We ran r²SCAN on Co2CuGa3 (P4/mmm) and found that its permittivity at 633 nm (ε1) is 0.15 and its permittivity at 633 nm (ε2) is 17.

When Sc3SeBr4Cl3 (P3m1) is calculated with r²SCAN+rVV10, the mean Bader charge (Sc) is 1.91 e, the mean Bader charge (Se) is -1.03 e, the mean Bader charge (Br) is -0.66 e and the mean Bader charge (Cl) is -0.69 e.